crystal  symmetry  system  theory  remark  result
IrTa₃  Pm3̄n, cubic  Hf_Ta center, 1 in 24  DFT-PBEsol  -  density of states within about 0.4 eV of the Fermi level 0.540 states/eV per atom
ZnBeS₂  Cm, monoclinic  -  PET-OMat-S (machine-learned potential)  -  shear modulus (Hill average) 46.09 GPa; Young's modulus (Hill average) 115.8 GPa; Poisson's ratio (Hill average) 0.257; longitudinal speed of sound in a polycrystal 6.477 km/s; transverse speed of sound in a polycrystal 3.707 km/s; elastic Debye temperature 475.5 K
BiAg₄Sr₂Sb₃  P4̄m2, tetragonal  -  DFT-r2SCAN  -  density of states within about 0.4 eV of the Fermi level 0.248 states/eV per atom
Ti₂Te  C2/m, monoclinic  (100) slab, 14.1 Å film  DFT-r2SCAN  -  surface energy 0.8 J/m2
NiIr₂Sc₃  P4/mmm, tetragonal  (101) slab, 12.0 Å film  WC  -  work function 3.3 eV
Np2Pd2In  P4/mbm  Ga substituting for In, 1 in 6  DFT-HSE06  not the ground state  largest spin moment on one atom 3.661 μB
Mo₁₃Ta₃  Amm2, orthorhombic  Hf_Ta center (site 1 of 2), 1 in 6  DFT-HSE06  -  density of states within about 0.4 eV of the Fermi level 0.402 states/eV per atom
BaSbAs  P21/m  (010) surface, 8.5 Å film  DFT-PBEsol  -  surface energy 0.4 J/m2
Hg₄MgSTe₄  I4̄m2, tetragonal  (100) slab, 4.5 Å film  PBEsol+D3  -  electron affinity 4.1 eV
Cu₂HfSc₃  P4mm, tetragonal  (110) slab, 4.5 Å film  DFT-HSE06  -  computed band gap 0.0 eV
GaFe₂Sr₃O₉  P3̄m1, trigonal  neutral Vac_O center (next to 2 Fe), 45-atom cell, from the pure elements  r2SCAN+rVV10  -  formation energy 1.0 eV
Mn3N2  -  (101) film, about 11 Å thick, with Fe for the outermost Mn  HSE03  doubtful: this k-mesh is coarse for a metal  work function 4.3 eV
Zn₄Hg₂S₂TeSe₃  Cm, monoclinic  -  MACE-MPA-0 (machine-learned potential)  -  shear modulus (Hill average) 18.01 GPa; Young's modulus (Hill average) 47.88 GPa; highest zone-centre vibration of the computed cell 277.9 cm⁻¹; energy of mixing from HgZn2SSe2 and HgZn2STe2 in the P3m1 structure 3.74 meV/atom; Poisson's ratio (Hill average) 0.330; longitudinal speed of sound in a polycrystal 3.466 km/s
MnCuSrSe₃  P2₁/m, monoclinic  -  SevenNet-l3i5 (machine-learned potential)  -  volume 23 Å³/atom
Ti3Ru  P4/mmm  -  WC  doubtful: it includes the strain energy of another functional's geometry  formation energy -0.4 eV/atom
cubic ZrBaO₃  -  Si_O center, 8.33% Si  evGW@r2SCAN  -  computed gap between filled and empty levels 1.892 eV
CuLa₂Si₂  C2/m, monoclinic  (010) slab, 4.2 Å film  HISS  doubtful  density of states within about 0.2 eV of the Fermi level 0.580 states/eV per atom
HgP₂  Pna2₁, orthorhombic  (100) slab, 9.8 Å film  DFT (LDA)  doubtful: it includes the strain energy of another functional's geometry  surface energy 0.6 J/m2
full-Heusler SnPd₂Y  -  (110) slab, 4.7 Å film  DFT-r2SCAN  -  surface energy 1.0 J/m2
W₂InScO₈  P3̄m1, trigonal  -  DFT-HSE06  -  computed widest gap near the Fermi level 4.861 eV; computed gap between filled and empty levels 4.861 eV
KScS2  R-3m  (11-20) surface, 7.6 Å film  DFT-HSE06  -  computed smallest direct gap 3.260 eV
LiNaTe  P6̄2m, hexagonal  I_Te center (next to 6 Li and 3 Na), 1 in 9  BLYP  doubtful  net spin moment of the cell 0.002 μB; largest spin moment on one atom 0.000 μB
Hf₄S₄Se₃Te  P3m1, trigonal  As_S center (site 1 of 4), 1 in 12  HSE06+D3(BJ)  -  density of states within about 0.4 eV of the Fermi level 0.116 states/eV per atom
SnPd₂Ti₂  R3̄m, rhombohedral  (0001) slab, 4.7 Å film  WC  -  net magnetic moment 0.3 μB/atom
MoNi3  P63/mmc  (10-10) surface, 8.7 Å film  BEEF-vdW  -  work function 4.8 eV
AuZrGe₂  C2/m, monoclinic  Hg_Au center, 1 in 8  DFT-PBEsol  -  substitution energy 0.5 eV
Sn₂Al₂Sr₃  Immm, orthorhombic  (100) slab, 8.9 Å film  DFT-r2SCAN  -  work function 3.4 eV
RhLiNa₂H₆  Fm3̄m, cubic  -  DFT-HSE06  -  computed widest gap near the Fermi level 4.226 eV; computed gap between filled and empty levels 4.226 eV
NiVP  P6̄2m, hexagonal  Cu_Ni center, 1 in 9  DFT-HSE06  -  substitution energy 1.3 eV
ZnCuRh₂Sc₄  R3̄m, rhombohedral  (101̄0) slab, 5.3 Å film  DFT-PBEsol  -  density of states within about 0.2 eV of the Fermi level 0.896 states/eV per atom
Sc4Ir2Au  R-3m  Zn substituting for Au, 1 in 4  r2SCAN+SOC  -  density of states within about 0.4 eV of the Fermi level 0.538 states/eV per atom
Al₃As₂Sb  Pmn2₁, orthorhombic  Be_Al center (next to 4 As), 1 in 12  DFT-r2SCAN  -  lattice constant a 4.035 Å; lattice constant b 12.40 Å; lattice constant c 5.839 Å; mean distance from the doped site to its 4 nearest neighbours 2.326 Å; change in volume per atom -2.333 %